ordered Pb3CdS1.5Se2.5 (#6); PBEsol; direction-averaged hole mass m_h (harmonic mean): 0.254 m_e
columbite TiO2, -3% uniaxial strain along [010], other dimensions held; GFN1-xTB (tight binding); direction-averaged hole mass m_h (harmonic mean): 0.980 m_e; energy relative to the unstrained structure: 6.370 meV per atom; uniaxial normal stress (compression negative): -7.648 GPa; vs experimental value: unstrained TiO2 (anatase, I41/amd): hole mass = 0.8 m_e (298 K)